| compound | case | functional | remark | activation energy for molecular desorption from the Arrhenius equation at 400 °C [eV] | log10 A (s⁻¹), molecular desorption, 400 °C | decadic logarithm of the molecular desorption rate constant in s⁻¹ at 250 °C | decadic logarithm of the molecular desorption rate constant in s⁻¹ at 400 °C | decadic logarithm of the molecular desorption rate constant in s⁻¹ at 550 °C |
|---|---|---|---|---|---|---|---|---|
| amorphous Si3N4 surface with 4.3 NH2 nm⁻² and 4.3 NH nm⁻² | MoCl5 adsorbed on a full inhibitor layer of benzenethiol (bound by PhSH + NH2* → C6H5S* + NH3; 3.4 per nm²), less one molecule per cell,, cell footprint 1.16 nm² | transition-state theory on r2SCAN+rVV10 | not checked against measurements; one patch of a glass that a learned potential made; the slab has a lower form; with estimated vibrations | 1.23 | 19.1 | 7.2 | 9.9 | 11.5 |